Computed values

- GaN(0001), with NH2 on three in four of the top Ga atoms and NH3 on the rest, after replacing 2.9 NH2 per nm² by F, 1.05 nm² cell: r2SCAN+rVV10 (remark: from a provisional projection; the polar slab has an unscreened field) mean ICOHP per F-Ga bond, added F with 1 Ga neighbors -6.15 eV, ⟨ICOBI⟩(F–Ga), added F, CN_Ga = 1 0.54